1. aqueous conversion of [Cu(C3H3O4)(H2O)2] (distorted T-shaped, singlet, ligand bound by 1 carboxyl O, protonated at carboxyl O) to [Cu(C3H3O4)(H2O)] (linear, singlet, ligand bound by 1 carboxyl O, protonated at carboxyl O), balanced by liquid water; ligand, in any protonation state: malonate: LC-ωPBE-D3(BJ)/SMD//B3LYP-D4 with no outer waters (remark: not checked against measurements) standard free energy change ΔG° at 25 °C -7.5 kJ mol⁻¹
2. aqueous conversion of [Zn(C2H7NO)(OH)(H2O)]⁺ (distorted tetrahedral, singlet, ligand bound by 1 alcohol OH and 1 amine N, protonated at coordinated alcohol O) to [Zn(C2H7NO)(OH)(H2O)2]⁺ (tetrahedral, singlet, ligand bound by 1 amine N, protonated at alcohol O), balanced by liquid water; ligand, in any protonation state: ethanolamine: ωB97M-V/SMD//B3LYP-D4 with no outer waters (remark: not checked against measurements) standard free energy change ΔG° at 25 °C 11.0 kJ mol⁻¹
3. aqueous conversion of [CoCl2(OH)(H2O)3] (octahedral, singlet) to [CoCl2(OH)(H2O)2] (trigonal bipyramidal, quintet), balancing H2O in the liquid state: LC-ωPBE-D3(BJ)/SMD//B3LYP-D4 with no outer waters (remark: not checked against measurements; a closed shell was kept, though an open one is lower) standard free energy change ΔG° at 25 °C -17.8 kJ mol⁻¹
4. aqueous conversion of [In(C4H4O6)(H2O)4]⁺ (octahedral, singlet, ligand bound by 1 alcohol O and 1 carboxyl O, protonated at alcohol O and carboxyl O) to [In(C4H5O6)(OH)(H2O)4]⁺ (octahedral, singlet, ligand bound by 1 carboxyl O, protonated at alcohol O ×2 and carboxyl O), balanced by liquid water; ligand, in any protonation state: L-tartrate: r²SCAN-D4/SMD//B3LYP-D4 with no outer waters (remark: not checked against measurements) standard free energy change ΔG° at 25 °C 11.3 kJ mol⁻¹
5. aqueous-phase transformation of octahedral [Sn(OH)$_5$(H$_2$O)]⁻ (S = 0) into trigonal bipyramidal [Sn(OH)$_5$]⁻ (S = 0), balancing H2O in the liquid state: LC-ωPBE-D3(BJ)/SMD//B3LYP-D4 with no outer waters (remark: not checked against measurements) standard free energy change ΔG° at 25 °C -6.6 kJ mol⁻¹
6. the aqueous conversion of [Zn(HS)(H2O)4]⁺ (trigonal bipyramidal, singlet) to [Zn(HS)(H2O)5]⁺ (octahedral, singlet), balanced by liquid water; ligand, in any protonation state: sulfide: ωB97M-V/SMD//B3LYP-D4 with 12 explicit outer waters and a learned potential's vibrations (remark: not checked against measurements; unsure by about 10 kJ/mol) standard free energy change ΔG° at 25 °C 5.0 kJ mol⁻¹
7. aqueous conversion of [RuF3(OH)2(H2O)]⁻ (octahedral, triplet) to [RuF3(OH)2(H2O)]⁻ (octahedral, singlet): ωB97M-V/SMD//B3LYP-D4 with no outer waters (remark: not checked against measurements) standard free energy change ΔG° at 25 °C 52.4 kJ mol⁻¹
8. aqueous conversion of [CeCl(OH)(H2O)6]²⁺ (dodecahedral, singlet) to [CeCl(OH)(H2O)7]²⁺ (capped square antiprismatic, singlet), balancing H2O in the liquid state: r²SCAN-D4/SMD//B3LYP-D4 with no outer waters (remark: not checked against measurements) standard free energy change ΔG° at 25 °C 13.0 kJ mol⁻¹
9. the aqueous conversion of [Sr(NH2OH)(H2O)7]²⁺ (dodecahedral, singlet, ligand bound by 1 amine N, protonated at O on N) to [Sr(NH2OH)(H2O)7]²⁺ (dodecahedral, singlet, ligand bound by 1 O on NH, protonated at coordinated O on N), ligand, in any protonation state: hydroxylamine: ωB97M-V/SMD//B3LYP-D4 with no outer waters (remark: not checked against measurements) standard free energy change ΔG° at 25 °C 8.8 kJ mol⁻¹
10. the aqueous conversion of [FeCl(OH)(H2O)4] (octahedral, quintet) to [FeCl(OH)(H2O)2] (tetrahedral, quintet), balanced by liquid water: ωB97M-V/SMD//B3LYP-D4 with no outer waters (remark: not checked against measurements) standard free energy change ΔG° at 25 °C -9.0 kJ mol⁻¹
11. aqueous conversion of [Ti(CH3O3S)(OH)3(H2O)2] (distorted octahedral, singlet, ligand bound by 1 sulfuryl O) to [Ti(CH3O3S)(OH)3(H2O)] (trigonal bipyramidal, singlet, ligand bound by 1 sulfuryl O), balanced by liquid water; ligand, in any protonation state: methanesulfonate: ωB97M-V/SMD//B3LYP-D4 with no outer waters (remark: not checked against measurements) standard free energy change ΔG° at 25 °C 15.5 kJ mol⁻¹
12. the aqueous conversion of [Ni(C2H3O2)2(H2O)3] (distorted octahedral, triplet, ligand bound by 3 carboxyl O) to [Ni(C2H3O2)2(H2O)4] (octahedral, triplet, ligand bound by 2 carboxyl O), balanced by liquid water; ligand, in any protonation state: acetate: PBE0-D3(BJ)/SMD//B3LYP-D4 with no outer waters (remark: not checked against measurements) standard free energy change ΔG° at 25 °C -0.3 kJ mol⁻¹